Computed values

Compound & Space group & System & Theory & Density of states within about 0.4 eV of the Fermi level [states/eV per atom] \\
\hline
MgCuO2 & Cmme, orthorhombic & neutral vacancy on the copper sublattice, 32-site supercell & DFT (LDA) & 0.315 \\